DFT results

Calculations on the reaction Al(EtCp)I* → Al(EtCp)* + I* on Al-terminated NiAl(100) with harmonic transition-state theory on rev-vdW-DF2 (remark: this method missed its lab check on barriers; an adsorbate's ring lies on the surface, and has nearly left its metal; close to its periodic image, so may depend on the cell's size) yield a log10(kf/s⁻¹) at 200 °C of 11.2, a log10(kf/s⁻¹) at 300 °C of 11.5, a log10(kf/s⁻¹) at 400 °C of 11.7 and a log10 of the reverse rate coefficient in s⁻¹ per surface site at 300 °C, for unit coverages of the reacting species of 8.5.